We ran a mean-field microkinetic model on r2SCAN+rVV10//rev-vdW-DF2 (worse than guessing on published processes) on thermal ALD of Ru on Ru(0001) using Ru(PF3)5 and O3 (doses: 10 Pa for 2 s then 100 Pa for 10 s, with 5 s purges) (remark: this model missed its lab check; no growth of Ru, with solid RuO2 favoured; that may be false, as this functional puts deposition too far uphill) and found that its net per-cycle Ru growth at 200 °C is 0.015 atoms/nm².